Calculated properties

Al6 Co5 Cu1 [Cmmm, orthorhombic] was studied in SevenNet-0 (machine-learned potential), where its formation energy from the elements equals -0.57 eV per atom. Al2 Ga1 Ir6 Zn3 [Cmmm, orthorhombic] was studied in DFT (PBEsol), where its density of states N(E) averaged over approximately EF ± 0.4 eV equals 0.296 states/eV per atom. Hf5 Mn1 Rh4 [P4/mmm, tetragonal] was studied in DFT (PBEsol), where its lowest zone-center optical phonon frequency (negative if imaginary) equals 38.08 cm-1. Hf4 Mo1 N4 [I4/m, tetragonal] was studied in hybrid DFT (HSE06), where its calculated E_gap equals 0.00 eV.